tantalum diarsenide [C2/m], migration of the arsenic vacancy, path: the easiest by r²SCAN on a learned potential's paths → migration energy barrier 0.84 eV
(01-12) BaSn2Sb2 surface [R-3m], Sn termination above Sb by r²SCAN+rVV10 → change in distance of the outermost Sn atoms from the slab midplane on relaxation -0.55 angstrom
(101) Hf7ZrO16 surface [I-4m2], 2 O termination above 2 O and Hf3Zr, from the bulk band edges by DFT-r2SCAN → E_vac − E_VBM 7.56 eV
BaSn2O3 [C2/m] by r²SCAN+rVV10 → IE (monolayer) 5.66 eV, monolayer electron affinity 3.17 eV, layer thickness between outermost atomic planes 5.50 angstrom, centre-to-centre layer separation in the crystal 7.74 angstrom, shortest distance between atoms in adjacent layers 3.21 angstrom
Ba3Ge5 [Cmcm], (110) surface, ending in Ge over Ba by DFT-r2SCAN → change in distance of the outermost Ge atoms from the slab midplane on relaxation -0.12 angstrom
monoclinic ZrO2 [P21/c], Sr on Zr's site next to Ta on Zr's site by PBE0 → complex binding energy (positive = bound) for (Sr(Zr)-Ta(Zr))^- formed from Sr(Zr)^2- + Ta(Zr)^+ 0.52 eV, complex binding energy (positive = bound) for (Sr(Zr)-Ta(Zr))^2- formed from Sr(Zr)^2- + Ta(Zr)^0 0.17 eV
(10-14) FeIn(BO3)2 surface [R-3], O termination above O and FeInB2O2, from the bulk band edges by DFT-HSE06 → EA 4.69 eV
Fe0.375Ga0.625As [F-43m], randomly mixed alloy by DFT-r2SCAN → average gallium–arsenic nearest-neighbour (NN) separation 2.45 angstrom, average iron–arsenic nearest-neighbour (NN) separation 2.42 angstrom